First-principles data

crystal & symmetry & system & functional & result \\
\hline
LuCoH$_{3}$ & Cmcm & - & Meep, on r2SCAN with the gap of HSE06 & wire-grid extinction ratio at 365 nm 23.9 dB; wire-grid transmittance at 365 nm 65 % \\
Sr$_{2}$AgSc$_{2}$Ge$_{2}$VO$_{12}$ & I4$_{1}$/acd & temperature: 300 & r²SCAN & lattice thermal conductivity in its best direction at 300 K by the Boltzmann equation in r2SCAN 2.00 W/(m K); mean lattice thermal conductivity with one isotope of each element at 300 K by the Boltzmann equation in r2SCAN 1.75 W/(m K); share of the heat-carrying phonons' scattering that is by four-phonon collisions at 300 K by the Boltzmann equation in r2SCAN 18.4 %; free path beyond which half of the heat is carried at 300 K by the Boltzmann equation in r2SCAN 4.0 nm; lattice thermal conductivity along a at 300 K by the Boltzmann equation in r2SCAN 1.61 W/(m K); lattice thermal conductivity along b at 300 K by the Boltzmann equation in r2SCAN 1.61 W/(m K) \\
Y7ZrW4N16 & Pm & - & r²SCAN & shear modulus 68 GPa; Young's modulus 177 GPa \\
RbPrCdS3 & P63mc & - & r²SCAN & volume 28.5 Å³/atom \\